crystal & space group & functional & lowest optical phonon at the zone centre (negative if imaginary) [cm⁻¹] \\
\hline
MoNb2Al & Fm-3m, no. 225 & PET-OMat-S (machine-learned potential) & 127.1 \\